formula  space group  functional  remark  mixing enthalpy with respect to F-43m Ni₄TiSiO₈ and F-43m Zn₄TiSiO₈ [meV per atom]
Zn3NiTiSiO8  R3m  DFT (PBE)  doubtful: it includes the strain energy of another functional's geometry  0.154